{"compound": "(2×1)-reconstructed Si(100) carrying one Cl on every dimer atom", "system": "etch step (*Si)SiCl3 → *SiCl + SiCl2(g) (SiCl2 leaving; once the site has reacted with 2 Cl2), in-plane supercell area: 1.18 nm2", "method": "r²SCAN+rVV10", "remark": "includes the strain of a crowded layer", "d(Si–Cl) of the new bond in the product [angstrom]": 2.12}
{"compound": "F-doped silicon oxide (SiOF) with 7 at.% F (amorphous Si36F8O68 model)", "system": "one Ne atom, closest guest–host pair Ne···O at 2.53 Å, in one cell's bottleneck, bounded by a ring of 11 Si plus 11 O and centred 2.17 Å from the nearest atom of the glass without the guest", "method": "PBE0-D3(BJ) on r²SCAN+rVV10 geometries", "remark": "not checked against measurements; the glass is a bond-switching model", "bottleneck energy of the easiest permeation path through the glass, relative to the permeant in vacuum [eV]": 0.30, "percolation barrier for diffusion through the glass, measured from the deepest site [eV]": 0.38}